DFT results

Crystal, Symmetry, Functional, Remark, Result
Y₂AgAu₄Al₃, P4̄m2, r2SCAN, elastically unstable, density 9.61 g/cm³
MgAg3Al2, P4/mmm, r2SCAN, -, unscreened plasma energy of free electrons 6.82 eV; least unscreened plasma energy over polarisations 6.25 eV; lowest plasmon 11.83 eV; plasmonic quality −ε1/ε2 at 633 nm 0.63; sunlight absorbed by an opaque piece 26 %; daylight through a 10 nm film 16 %
LiCdSbF₆, P312, r2SCAN + SOC, -, valence spin splitting 2 meV; conduction spin splitting 11 meV; conduction spin splitting coefficient α 0.19 eV Å
FeTa2S6, C2/m, r2SCAN+rVV10, -, "electrons per atom (filled shells, Fe 3d) 6.5; band centre from the Fermi level (filled shells, Fe 3d) -3.37 eV; electrons per atom (filled shells, Ta 5d) 3.7; electrons per atom (filled shells, S 3p) 4.4; band centre from the Fermi level (filled shells, S 3p) -3.68 eV"
Pu₅Ir₃, I4/mcm, r2SCAN, -, states at the Fermi level per eV per atom of its element (Pu 6d) 0.31; states at the Fermi level per eV per atom of its element (Pu 5f) 1.66; states at the Fermi level per eV per atom of its element (Ir 5d) 0.30
C₁₀H₈CdN₂O₂S₂, P2₁/c, r2SCAN+rVV10, -, elastic constant (C11) 39.3 GPa; elastic constant (C12) 11.2 GPa; elastic constant (C13) 14.5 GPa; elastic constant (C22) 30.2 GPa; elastic constant (C23) 16.3 GPa; elastic constant (C33) 30.1 GPa
Ti₄WIr, P3̄m1, r2SCAN, "metallic, and in good metals electrons carry most of the heat", bulk over shear modulus 2.76; longitudinal sound speed 5.17 km/s; transverse sound speed 2.56 km/s; mean sound speed 2.87 km/s; Debye temperature 341 K; minimum lattice thermal conductivity 0.91 W/(m K)
KBi₃O₄Br₂, Amm2, r2SCAN, -, shear modulus 23.4 GPa; Young's modulus 59.4 GPa; Poisson ratio 0.27; density 7.09 g/cm³; hydrostatic bulk modulus 38.3 GPa; universal anisotropy index 1.3